DFT results

phonons alone in r²SCAN, at 300 K run on Hf2AlC MAX phase [P63/mmc] finished: mean free path of electrons at 300 K in r2SCAN = 11.5 nm
r²SCAN run on Li4Al2Ti5Nb4O25 [P1] finished: shear modulus = 72 GPa, Young's modulus = 189 GPa
r²SCAN run on CdO2 [Pnnm] finished: shear modulus = 36 GPa, Young's modulus = 98 GPa
r²SCAN+U run on Rb2Ni2Cr3O12 [P213, no. 198] finished: density = 3.86 g/cm³, energy above competing phases = -13 meV/atom
HSE run on calcium-ferrite-type CaGa2O4 finished: computed least direct gap = 5.19 eV, density = 5.63 g/cm³, energy above competing phases = 43 meV/atom
r²SCAN+rVV10 run on tetragonal SrTiO3 [I4/mcm] finished: density = 5.15 g/cm³, energy above competing phases = -53 meV/atom, cohesive energy = 6.61 eV/atom [measured: SrTiO3 (perovskite, cubic, Pm-3m): density 5.116 g/cm³ (298 K, X-ray)]
strained cells' levels (r²SCAN, without spin-orbit coupling) run on ordered SnTe0.5Se0.5 [P21/m, no. 11], temperature: 900, bands: hse06, carriers: electrons, doping: 19 finished: electrons' deformation potential = 4.3 eV
r²SCAN run on HfRuTe [F-43m, no. 216] finished: volume = 20.5 Å³ per atom